compound	space group	system	method	defect formation energy for a midgap Fermi level, minimized over the allowed atomic chemical potentials [eV]	ΔEf of the interstitial (EF at mid-gap, μ of the pure element) [eV]
zinc-blende CdS	F-43m	interstitial Na	the study of a defect (r²SCAN, against HSE06's band edges)	0.08	-1.13